Q: What does r2SCAN+rVV10 give for Pnma YFeO3(001) on F-43m GaN(110)?
A: The work of separation is 2.51 J/m², the shortest distance across is 1.84 Å and the interface dipole is -1.19 eV.

Task: estimate the r2SCAN+rVV10 result for R-3c Ni3C(01-12) on I41/a SrWO4(101) (remark: this method failed a lab check: work of separation).
Answer: work of separation 1.02 J/m²

Q: What does r2SCAN+rVV10 give for I4/mmm Ba₄As₂O(001) covered by F4̄3m gallium antimonide (110)?
A: The work of separation is 0.553 J/m², the shortest distance across is 2.36 Å and the interface dipole is 1.63 eV.

Q: What does r2SCAN+rVV10 give for P6/mmm magnesium diboride (0001) covered by Fm3̄m niobium carbide (100), coincidence cell 2?
A: The work of separation is 3.09 J/m², the shortest distance across is 1.60 Å and the contact potential is -2.32 eV.

Q: What does r2SCAN+rVV10 give for the rhenium(0001)/Ta-terminated ditantalum nitride (101̄1) interface?
A: The work of separation is 5.14 J/m², the work of adhesion (at most twice the metal's surface energy) is 5.14 J/m², the contact angle is 52.9 degrees and the spacing is 1.74 Å.

Task: estimate the r2SCAN+rVV10 result for Fm3̄m potassium telluride (111) covered by Fm3̄m silver(100), coincidence cell 3 (remark: this method failed a lab check: work of separation).
Answer: work of separation 0.412 J/m²

Q: What does r2SCAN+rVV10 give for Fm3̄m calcium sulfide (100) covered by Fm3̄m barium oxide (100)?
A: The work of separation is 0.988 J/m², the shortest distance across is 2.62 Å and the interface dipole is -2.21 eV.

Q: What does r2SCAN+rVV10 give for P4₂/mmc platinum(II) sulfide (101) covered by F4̄3m boron arsenide (110)?
A: The work of separation is 1.36 J/m², the shortest distance across is 1.92 Å and the interface dipole is -0.173 eV.

Task: estimate the r2SCAN+rVV10 result for Fm3̄m sodium bromide (100) covered by P6₃/mmc AuSn(101̄0), coincidence cell 2 (remark: this method failed a lab check: work of separation).
Answer: work of separation 0.215 J/m²

Task: estimate the r2SCAN+rVV10 result for P4/mmm BaNb₇O₉(001) covered by P3̄m1 discandium carbide (0001).
Answer: work of separation 2.34 J/m², shortest distance across 2.15 Å and contact potential 1.14 eV

Q: What does r2SCAN+rVV10 give for P2₁ ditellurium pentoxide (100) covered by Fm3̄m rubidium fluoride (100)?
A: The work of separation is 0.149 J/m², the shortest distance across is 2.59 Å and the interface dipole is -0.713 eV.

Task: estimate the r2SCAN+rVV10 result for I41/amd ZrSiO4(100) on I41/amd YPO4(100).
Answer: work of separation 2.11 J/m², shortest distance across 2.21 Å and interface dipole 0.202 eV